{"formula": "Ta2Nb2BaO11", "sg": "R-3m", "xc": "DFT-PBE", "effective mass of electrons [m_e]": 0.89}
{"formula": "MoSeTe", "case": "sheet, +2.4% biaxial strain in its plane", "xc": "DFT-PBEsol", "effective mass of electrons [m_e]": 0.52}